DFT results

| Crystal | System | Method | Remark | log10 of the ratio of the uptake rate on Mo(110) to that on Si₃N₄ at 250 °C |
|---|---|---|---|---|
| bare Mo(110) versus amorphous Si₃N₄ with 4.3 NH₂ and 4.3 NH per nm² | initial uptake of MoCl5 after the inhibitor 3-hexyne (100 Pa; a full layer wherever it stays), precursor at 10 Pa | transition-state theory on optB88-vdW//r2SCAN+rVV10 (no better than guessing on published processes) | r2SCAN+rVV10 missed its lab check on sticking probabilities; first steps on ideal surfaces, not a film's selectivity; one patch of a glass that a learned potential made; the slab has a lower form; this approach missed its lab check on selectivity; uptake on Mo(110) is rough; uptake on Si3N4 may be too high | -0.8 |